[r2SCAN meta-GGA] Remeika phase Nd3Co4Sn13 (Pm-3n, cubic): bulk modulus = 88 GPa
[r2SCAN+U] strontium vanadium tungsten oxide Sr2VWO6 (C2/m, monoclinic): bulk modulus = 173 GPa
[r2SCAN meta-GGA] intermetallic La6MgCo2 (C2/m, monoclinic): bulk modulus = 30 GPa
[r2SCAN+rVV10] silver zinc aluminum telluride AgZn2AlTe4 (I-42m, tetragonal): bulk modulus = 51 GPa
[r2SCAN+rVV10] barium silver nitride Ba2AgN (R3m, rhombohedral): bulk modulus = 35 GPa
[r2SCAN meta-GGA] SmFeB4 (Pbam): bulk modulus = 189 GPa
[r2SCAN+rVV10] Zn(IO3)2·2H2O (P-1): bulk modulus = 37 GPa
[r2SCAN meta-GGA] intermetallic Nb12Rh3Ir (Pmmm, orthorhombic): bulk modulus = 218 GPa
[r2SCAN+rVV10] silver gold gallium telluride AgAuGa2Te4 (I-4, tetragonal): bulk modulus = 53 GPa
[r2SCAN meta-GGA] intermetallic FeIr5In4 (P4/mmm, tetragonal): bulk modulus = 206 GPa
[r2SCAN meta-GGA] intermetallic Mn3Fe (Immm, orthorhombic): bulk modulus = 91 GPa
[r2SCAN meta-GGA] Al3 Au2 Hf1 Ir1 Ti2 (Amm2, orthorhombic): bulk modulus = 155 GPa